{"formula": "Ag4 In1 Mg1", "sg": "C2/m", "xc": "r2SCAN meta-GGA", "calculated density [g/cm^3]": 8.68, "decomposition energy ΔEd (compound minus competing phases) [meV atom⁻¹]": 7, "cohesive energy Ec [eV atom⁻¹]": 2.70, "D(EF) [per eV per atom]": 0.25}
{"formula": "Y2PtZn", "sg": "P21/m", "xc": "r2SCAN meta-GGA", "calculated density [g/cm^3]": 8.04, "decomposition energy ΔEd (compound minus competing phases) [meV atom⁻¹]": -2, "cohesive energy Ec [eV atom⁻¹]": 4.73, "D(EF) [per eV per atom]": 0.74}
{"formula": "vacancy-ordered double perovskite potassium hexachlorotitanate(IV)", "xc": "r2SCAN+rVV10", "calculated density [g/cm^3]": 2.48, "decomposition energy ΔEd (compound minus competing phases) [meV atom⁻¹]": -80, "cohesive energy Ec [eV atom⁻¹]": 3.78, "measured": "density 2.4 g/cm³ (298 K)"}
{"formula": "ZnNi2S4", "sg": "Fd-3m", "xc": "r2SCAN meta-GGA", "calculated density [g/cm^3]": 4.48, "decomposition energy ΔEd (compound minus competing phases) [meV atom⁻¹]": 87, "cohesive energy Ec [eV atom⁻¹]": 3.74, "D(EF) [per eV per atom]": 0.40}
{"formula": "Na2PdS2", "sg": "Cmc21", "xc": "r2SCAN+rVV10", "calculated density [g/cm^3]": 3.70, "decomposition energy ΔEd (compound minus competing phases) [meV atom⁻¹]": -21, "cohesive energy Ec [eV atom⁻¹]": 3.56}
{"formula": "Hf2CuAl3", "sg": "R-3m", "xc": "r2SCAN meta-GGA", "calculated density [g/cm^3]": 8.48, "decomposition energy ΔEd (compound minus competing phases) [meV atom⁻¹]": -25, "cohesive energy Ec [eV atom⁻¹]": 5.10, "D(EF) [per eV per atom]": 0.58}
{"formula": "TaNi2", "sg": "I4/mmm", "xc": "r2SCAN+rVV10", "calculated density [g/cm^3]": 12.92, "decomposition energy ΔEd (compound minus competing phases) [meV atom⁻¹]": 8, "cohesive energy Ec [eV atom⁻¹]": 6.37, "D(EF) [per eV per atom]": 0.39}
{"formula": "Ag1 Al1 Mg2", "sg": "Cmcm", "xc": "r2SCAN meta-GGA", "calculated density [g/cm^3]": 4.03, "decomposition energy ΔEd (compound minus competing phases) [meV atom⁻¹]": 16, "cohesive energy Ec [eV atom⁻¹]": 2.59, "D(EF) [per eV per atom]": 0.27}
{"formula": "La1 P2 S6 Tl1", "sg": "P2_1/c", "xc": "r2SCAN meta-GGA", "calculated density [g/cm^3]": 3.99, "decomposition energy ΔEd (compound minus competing phases) [meV atom⁻¹]": -24, "cohesive energy Ec [eV atom⁻¹]": 4.06}
{"formula": "CrTiSe4", "sg": "P2/m", "xc": "r2SCAN meta-GGA", "calculated density [g/cm^3]": 5.22, "decomposition energy ΔEd (compound minus competing phases) [meV atom⁻¹]": 30, "cohesive energy Ec [eV atom⁻¹]": 4.01, "D(EF) [per eV per atom]": 0.39}
{"formula": "Ca2 Ga1 Ni9", "sg": "Cmmm", "xc": "r2SCAN meta-GGA", "calculated density [g/cm^3]": 6.88, "decomposition energy ΔEd (compound minus competing phases) [meV atom⁻¹]": 7, "cohesive energy Ec [eV atom⁻¹]": 4.25, "D(EF) [per eV per atom]": 0.73}
{"formula": "Au2 La1 Si2", "sg": "I4/mmm", "xc": "r2SCAN meta-GGA", "calculated density [g/cm^3]": 9.99, "decomposition energy ΔEd (compound minus competing phases) [meV atom⁻¹]": -33, "cohesive energy Ec [eV atom⁻¹]": 4.72, "D(EF) [per eV per atom]": 0.26}
{"formula": "NiGaAlO4", "sg": "Imma", "xc": "r2SCAN meta-GGA", "calculated density [g/cm^3]": 5.40, "decomposition energy ΔEd (compound minus competing phases) [meV atom⁻¹]": -11, "cohesive energy Ec [eV atom⁻¹]": 5.49}
{"formula": "CoPt4", "sg": "I4/mmm", "xc": "r2SCAN meta-GGA", "calculated density [g/cm^3]": 19.18, "decomposition energy ΔEd (compound minus competing phases) [meV atom⁻¹]": 32, "cohesive energy Ec [eV atom⁻¹]": 5.55, "D(EF) [per eV per atom]": 1.04}
{"formula": "Al2 Ce1 Zn2", "sg": "I4/mmm", "xc": "r2SCAN meta-GGA", "calculated density [g/cm^3]": 5.64, "decomposition energy ΔEd (compound minus competing phases) [meV atom⁻¹]": -65, "cohesive energy Ec [eV atom⁻¹]": 3.29, "D(EF) [per eV per atom]": 0.35}
{"formula": "As1 Ba1 Li1", "sg": "P-6m2", "xc": "r2SCAN+rVV10", "calculated density [g/cm^3]": 4.53, "decomposition energy ΔEd (compound minus competing phases) [meV atom⁻¹]": 44, "cohesive energy Ec [eV atom⁻¹]": 3.45}
{"formula": "Ga2AlAsTe3", "sg": "P2221", "xc": "r2SCAN meta-GGA", "calculated density [g/cm^3]": 5.11, "decomposition energy ΔEd (compound minus competing phases) [meV atom⁻¹]": 29, "cohesive energy Ec [eV atom⁻¹]": 3.15}
{"formula": "La4 Te3 Zn1", "sg": "Cmmm", "xc": "r2SCAN+rVV10", "calculated density [g/cm^3]": 6.31, "decomposition energy ΔEd (compound minus competing phases) [meV atom⁻¹]": 28, "cohesive energy Ec [eV atom⁻¹]": 4.70, "D(EF) [per eV per atom]": 0.49}
{"formula": "Ca2TiPt7As2P", "sg": "I-4m2", "xc": "r2SCAN meta-GGA", "calculated density [g/cm^3]": 12.18, "decomposition energy ΔEd (compound minus competing phases) [meV atom⁻¹]": 4, "cohesive energy Ec [eV atom⁻¹]": 5.41, "D(EF) [per eV per atom]": 0.35}
{"formula": "As1 Au1 O4", "sg": "C2/c", "xc": "r2SCAN meta-GGA", "calculated density [g/cm^3]": 6.06, "decomposition energy ΔEd (compound minus competing phases) [meV atom⁻¹]": -45, "cohesive energy Ec [eV atom⁻¹]": 3.75}
{"formula": "N1 Pd16", "sg": "Im-3m", "xc": "r2SCAN meta-GGA", "calculated density [g/cm^3]": 11.50, "cohesive energy Ec [eV atom⁻¹]": 4.06, "D(EF) [per eV per atom]": 1.234}
{"formula": "C1 Hf6 O1", "sg": "P-31c", "xc": "r2SCAN+rVV10", "calculated density [g/cm^3]": 13.03, "decomposition energy ΔEd (compound minus competing phases) [meV atom⁻¹]": 44, "cohesive energy Ec [eV atom⁻¹]": 7.35, "D(EF) [per eV per atom]": 0.22}
{"formula": "Ir2 La1 P1", "sg": "P6_222", "xc": "r2SCAN meta-GGA", "calculated density [g/cm^3]": 12.23, "decomposition energy ΔEd (compound minus competing phases) [meV atom⁻¹]": -58, "cohesive energy Ec [eV atom⁻¹]": 6.49, "D(EF) [per eV per atom]": 0.25}
{"formula": "Ba5Ca4Y4Mn4O21", "sg": "I4/m", "xc": "r2SCAN+U", "calculated density [g/cm^3]": 5.41}
{"formula": "C3 Mo2 Y2", "sg": "C2/m", "xc": "DFT (PBEsol)", "calculated density [g/cm^3]": 6.66, "decomposition energy ΔEd (compound minus competing phases) [meV atom⁻¹]": -59, "D(EF) [per eV per atom]": 0.23}
{"formula": "Ba9 O24 Sc2 Si6", "sg": "R-3", "xc": "r2SCAN meta-GGA", "calculated density [g/cm^3]": 5.03, "decomposition energy ΔEd (compound minus competing phases) [meV atom⁻¹]": -4, "cohesive energy Ec [eV atom⁻¹]": 6.32}
{"formula": "Sc2PdGa8", "sg": "P4/mmm", "xc": "r2SCAN meta-GGA", "calculated density [g/cm^3]": 6.66, "decomposition energy ΔEd (compound minus competing phases) [meV atom⁻¹]": 2, "cohesive energy Ec [eV atom⁻¹]": 3.66, "D(EF) [per eV per atom]": 0.31}
{"formula": "Al5 Ba1", "sg": "P6/mmm", "xc": "DFT (PBEsol)", "calculated density [g/cm^3]": 3.53, "D(EF) [per eV per atom]": 0.41}
{"formula": "Mg1 O6 Ru2", "sg": "P-31m", "xc": "r2SCAN meta-GGA", "calculated density [g/cm^3]": 5.44, "decomposition energy ΔEd (compound minus competing phases) [meV atom⁻¹]": 50, "cohesive energy Ec [eV atom⁻¹]": 4.96}
{"formula": "anti-CdI2-type ditantalum carbide", "xc": "r2SCAN+rVV10", "calculated density [g/cm^3]": 15.09, "decomposition energy ΔEd (compound minus competing phases) [meV atom⁻¹]": -106, "cohesive energy Ec [eV atom⁻¹]": 8.85, "D(EF) [per eV per atom]": 0.21, "measured": "density 14.9 g/cm³ (X-ray density); Ta2C (hexagonal): cohesive energy 8.58 eV per atom (atomization energy from thermochemical data at 298 K)"}
{"formula": "germanium disulphide-II", "xc": "r2SCAN+rVV10", "calculated density [g/cm^3]": 3.25, "decomposition energy ΔEd (compound minus competing phases) [meV atom⁻¹]": -118, "cohesive energy Ec [eV atom⁻¹]": 3.80, "measured": "GeS2 (phase not stated): density 2.942 g/cm³, cohesive energy 3.63 eV per atom (heats of formation)"}
{"formula": "Tb4Mg2Pd4H", "sg": "Amm2", "case": "no spin", "xc": "r2SCAN meta-GGA", "calculated density [g/cm^3]": 8.19, "D(EF) [per eV per atom]": 0.698}